* BaPtZn2Ge (I4mm): PET-OMat-S (machine-learned potential) formation energy -0.51 eV/atom
* PdNi3Si4 (Amm2, #38): optPBE-vdW formation energy -0.34 eV/atom
* V3In (Pm-3n, #223): HSE06 formation energy 0.09 eV/atom
* ZnGeS3 (R-3, #148): PBEsol formation energy -0.39 eV/atom
* HfMoInN (P-3m1, #164): HSE06 formation energy -0.53 eV/atom
* SrBeSbH (P3m1, #156): PBEsol formation energy -0.63 eV/atom
* Ag2HgSnS2Te2 (C2, #5): MACE-MPA-0 (machine-learned potential) formation energy -0.20 eV/atom
* Cr2MoCo (Fm-3m, #225): r2SCAN (remark: doubtful) formation energy 0.26 eV/atom
* YAuOSe (P4/nmm, #129): HSE06 formation energy -1.98 eV/atom
* Sr2Pd3 (Immm, #71): HSE06 formation energy -0.72 eV/atom
* CuSnSb (Pmn21, #31): PBEsol formation energy 0.02 eV/atom
* ZrHfPt (P4/nmm): HSE06 formation energy -0.82 eV/atom